{"formula": "K₂MnV₂O₇", "sg": "P4̄2₁m", "xc": "r²SCAN+U", "Bader partial charge averaged over K sites [e]": 0.88, "Bader partial charge averaged over Mn sites [e]": 1.56, "Bader partial charge averaged over V sites [e]": 2.26, "Bader partial charge averaged over O sites [e]": -1.12}